## gaseous CH2CNCCH, partial pressure 10 Pa in 100 Pa of N2
unimolecular rate theory on r2SCAN-D4//PBE0-D3(BJ) results
remark: the same calculation in ωB97M-V missed its lab check on main-group rates; faster routes may be missing
lg(k_upper / s⁻¹) at 100 °C, one-step unimolecular decomposition, sum over channels: -31.2
lg(k_upper / s⁻¹) at 200 °C, one-step unimolecular decomposition, sum over channels: -20.8
lg(k_upper / s⁻¹) at 300 °C, one-step unimolecular decomposition, sum over channels: -14.1
lg(k_upper / s⁻¹) at 400 °C, one-step unimolecular decomposition, sum over channels: -9.6
temperature where the upper bound to the summed rate of one-step unimolecular decomposition pathways equals 0.01 s⁻¹: 700 °C

## gaseous RuH2(PF3)4, partial pressure 10 Pa in 100 Pa of N2
unimolecular rate theory on r2SCAN-D4//PBE0-D3(BJ) results
remark: the same calculation in ωB97M-V missed its lab check on main-group rates
lg(k_upper / s⁻¹) at 200 °C, one-step unimolecular decomposition, sum over channels: -0.1
lg(k_upper / s⁻¹) at 300 °C, one-step unimolecular decomposition, sum over channels: 2.9

## gaseous Rh(Me-amd)(CO)2, 10 Pa in 100 Pa of N2, Me-amd: N,N'-dimethylacetamidinate
unimolecular rate theory on ωB97M-V//PBE0-D3(BJ) results
remark: this method missed its lab check on main-group rates
lg(k_upper / s⁻¹) at 300 °C, one-step unimolecular decomposition, sum over channels: 0.4

## gaseous CH3C(CH3)NCHCH2, partial pressure 10 Pa in 100 Pa of N2
unimolecular rate theory on CCSD(T)//PBE0-D3(BJ) results
remark: the same calculation in ωB97M-V missed its lab check on main-group rates; faster routes may be missing
lg(k_upper / s⁻¹) at 100 °C, one-step unimolecular decomposition, sum over channels: -31.3
lg(k_upper / s⁻¹) at 200 °C, one-step unimolecular decomposition, sum over channels: -20.5
lg(k_upper / s⁻¹) at 300 °C, one-step unimolecular decomposition, sum over channels: -13.5
lg(k_upper / s⁻¹) at 400 °C, one-step unimolecular decomposition, sum over channels: -8.6
temperature where the upper bound to the summed rate of one-step unimolecular decomposition pathways equals 0.01 s⁻¹: 605 °C

## gaseous CH3CH2N(CH3)CH3, partial pressure 10 Pa in 100 Pa of N2
unimolecular rate theory on ωB97M-V//PBE0-D3(BJ) results
remark: this method missed its lab check on main-group rates
lg(k_upper / s⁻¹) at 100 °C, one-step unimolecular decomposition, sum over channels: -24.4
lg(k_upper / s⁻¹) at 200 °C, one-step unimolecular decomposition, sum over channels: -15.2
lg(k_upper / s⁻¹) at 300 °C, one-step unimolecular decomposition, sum over channels: -9.0
lg(k_upper / s⁻¹) at 400 °C, one-step unimolecular decomposition, sum over channels: -4.7
temperature where the upper bound to the summed rate of one-step unimolecular decomposition pathways equals 0.01 s⁻¹: 480 °C